Simulation summary

| Formula | Symmetry | Case | Theory | Result |
|---|---|---|---|---|
| Mn3Fe2RhAs3 | Amm2 | - | r2SCAN | volume 13.9 Å³/atom |
| Ag6RuF12 | R-3 | - | r2SCAN | mean electron effective mass 46.00 m_e |
| HgSn2As2 | R-3m | - | r2SCAN+rVV10 | absorption of a small sphere in water (400 to 700 nm) 8.8 μm²/μm³; absorption of a small sphere in water (700 to 1350 nm) 7.7 μm²/μm³ |
| LaRh2Ir | R-3m | - | r2SCAN | electrons per atom (filled shells, La 5d) 2.2; band centre from the Fermi level (filled shells, La 5d) -2.64 eV; electrons per atom (filled shells, La 4f) 0.2; band centre from the Fermi level (filled shells, La 4f) -1.74 eV; electrons per atom (filled shells, Rh 4d) 8.2; band centre from the Fermi level (filled shells, Rh 4d) -2.56 eV |
| C16H12Cl2HgN4O2 | P-1 | - | r2SCAN+rVV10 | elastic constant (C24) -1.6 GPa; elastic constant (C25) -2.2 GPa; elastic constant (C26) -1.8 GPa; elastic constant (C34) -3.2 GPa; elastic constant (C35) -7.7 GPa; elastic constant (C36) -1.3 GPa |
| NH4Gd(C2O4)2·H2O | P2/c | - | r2SCAN+rVV10 | site moments (Gd) 6.88 μB |
| Sc2PaIO8 | Cmmm | - | r2SCAN + SOC | r2SCAN gap with the coupling 2.18 eV |
| KGdSiS4 | P2_1 | 155Gd Mössbauer effect | r2SCAN+rVV10 | isomer shift against a source in SmPd3 (Gd) 0.56 mm/s; quadrupole coupling (Gd) -3.42 mm/s; field gradient Vzz (Gd) -7.78 ×10²¹ V/m²; field gradient's asymmetry (Gd) 0.92 |
| Hf4BTe5 | C2/m | - | r2SCAN+rVV10 | nearest neighbours (Hf–B) 2.38 Å; nearest neighbours (Hf–Te) 2.83 Å |
| La4AsNSe2 | P2/m | - | r2SCAN+rVV10 | states at the Fermi level per eV per atom of its element (La 5d) 0.57; states at the Fermi level per eV per atom of its element (La 4f) 0.086; states at the Fermi level per eV per atom of its element (As 4s) 0.002; states at the Fermi level per eV per atom of its element (As 4p) 0.078; states at the Fermi level per eV per atom of its element (N 2p) 0.040; states at the Fermi level per eV per atom of its element (Se 4p) 0.063 |
| ordered GaTe0.25Se0.75 | P6_3mc | - | r2SCAN+rVV10 | electron mass (in the ab plane) 0.15 m_e; electron mass (along c) 0.17 m_e |
| RbLaMgTe3 | Cmcm | - | r2SCAN+rVV10 | band centre from the valence band top (filled shells, Te 5s) -9.77 eV; electrons per atom (filled shells, Te 5p) 4.9; band centre from the valence band top (filled shells, Te 5p) -1.34 eV |
| Tl5Se2I | I4/mcm | - | r2SCAN+rVV10 shifted to the HSE06 gap | computed onset above band gap 0.15 eV; onset of direct absorption at 10 per μm 1.91 eV; direct absorption at 589 nm 15 per μm; efficiency of an ideal solar cell 0.5 μm thick by direct absorption 27.0 % |
| MgAg6Al5 | Cmmm | - | r2SCAN | electrons per atom (filled shells, Ag 4d) 9.8; band centre from the Fermi level (filled shells, Ag 4d) -5.96 eV; electrons per atom (filled shells, Al 3p) 2.6; band centre from the Fermi level (filled shells, Al 3p) -3.98 eV |
| La3Sn5 | Cmcm | - | r2SCAN | electrons per atom (filled shells, La 5d) 2.2; band centre from the Fermi level (filled shells, La 5d) -2.35 eV; electrons per atom (filled shells, La 4f) 0.2; band centre from the Fermi level (filled shells, La 4f) -1.38 eV; electrons per atom (filled shells, Sn 5s) 1.4; band centre from the Fermi level (filled shells, Sn 5s) -7.48 eV |
| Mn2O3F | Amm2 | - | r2SCAN+U | nearest neighbours (Mn–O) 1.87 Å; nearest neighbours (Mn–F) 1.95 Å |
| YIr5Si2 | Immm | - | r2SCAN | absorption of a small sphere in water (400 to 700 nm) 15 μm²/μm³; absorption of a small sphere in water (700 to 1350 nm) 5.2 μm²/μm³ |
| PdAu5In2 | Pbam | - | r2SCAN | interband ε2 (0.5 eV) 59; interband ε2 (0.75 eV) 21; interband ε2 (1 eV) 11; interband ε2 (1.25 eV) 8.7; interband ε2 (1.5 eV) 9.6; interband ε2 (2 eV) 12 |
| Ca2Pd2Zn15 | R-3m | - | r2SCAN | quadrupole coupling size (Pd) 26.4 MHz; highest NQR line (Pd) 7.91 MHz |
| Ti4Cu2Ga5 | P2/m | - | r2SCAN | nearest neighbours (Cu–Cu) 2.41 Å; nearest neighbours (Cu–Ga) 2.48 Å; nearest neighbours (Ga–Ga) 2.63 Å; nearest neighbours (Ti–Cu) 2.70 Å |
| SrGdCoO4 | I4mm | 155Gd Mössbauer effect | r2SCAN | isomer shift against a source in SmPd3 (Gd) 0.60 mm/s; quadrupole coupling (Gd) -5.88 mm/s; field gradient Vzz (Gd) -13.3 ×10²¹ V/m²; field gradient's asymmetry (Gd) 0.00 |
| TlNiMnSe3 | P2_1/m | - | r2SCAN | formation energy -0.53 eV/atom |
| Ce2UNpN6 | P2_1/c | - | HSE06 | computed least direct gap 1.04 eV |
| Ti4Mo3Pd | Pmmm | - | r2SCAN | resistivity times mean free path along worst axis 11.6 ×10⁻¹⁶ Ω m² |